MnIrCl6 in C2 was studied in r2SCAN+rVV10, where its mean layer spacing equals 5.687 Å.